GaAl2As3 (space group Imm2) (-2.4% uniaxial strain along [100]) was studied in mBJ (remark: doubtful), where its conduction-band effective mass equals 0.38 m₀.

SnGeSi2O8 (space group Imm2) (+2% biaxial strain in the (010) plane, other dimensions held) was studied in r2SCAN meta-GGA, where its conduction-band effective mass equals 0.30 m₀.

Within DFT (PBE), ordered In0.25Al0.75As (space group P-43m) (+0.75% uniaxial strain along [001]) is found to have a conduction-band effective mass of 0.08 m₀.

Within DFT (PBE), ordered Ga0.75Al0.25N (space group R-3m) (-0.75% biaxial strain in the (0001) plane) is found to have a conduction-band effective mass of 0.26 m₀.

Within r2SCAN meta-GGA, YPaO4 (space group I41/amd) (+1.5% biaxial strain in the (001) plane) is found to have a conduction-band effective mass of 2.22 m₀.

ordered Cd0.5Hg0.5Br2 (space group P-4m2) was studied in PBEsol+D3(BJ), where its conduction-band effective mass equals 0.24 m₀.

θ-Al2O3 (space group C2/m) (-3% biaxial strain in the (001) plane) was studied in PBE+D3, where its conduction-band effective mass equals 0.40 m₀.

CsPbCl2Br perovskite (space group P4/mmm) (-1% uniaxial strain along [100]) was studied in SCAN, where its conduction-band effective mass equals 0.21 m₀.

alpha-NaH2N (space group Fddd) (+3% uniaxial strain along [001]) was studied in PBEsol+D3(BJ), where its conduction-band effective mass equals 0.40 m₀.

Within DFT (PBE), Sc2AlGaO6 (space group R3) (+3.6% biaxial strain in the (0001) plane) is found to have a conduction-band effective mass of 0.60 m₀.

LiGaBr4 (space group Cmmm) was studied in r2SCAN meta-GGA, where its conduction-band effective mass equals 0.31 m₀.

KPb2PCl2 (space group P-6m2) was studied in r2SCAN meta-GGA, where its conduction-band effective mass equals 0.57 m₀.

SnO2 (space group Fd-3m) was studied in WC, where its conduction-band effective mass equals 0.24 m₀. Measurements on SnO2 (P42/mnm) find an electron mass of 0.3 m_e (density-of-states).

Na6SiWO8 (space group P2) (-0.5% biaxial strain in the (100) plane) was studied in DFT-LDA, where its conduction-band effective mass equals 3.18 m₀.

Within r²SCAN+rVV10, a sheet of ordered GeSe0.5Te0.5 (+3% biaxial strain in its plane) is found to have a conduction-band effective mass of 0.23 m₀.

Within DFT (PBE), InAl2N3 (space group Cm) (+1.6% biaxial strain in the (100) plane) is found to have a conduction-band effective mass of 0.21 m₀.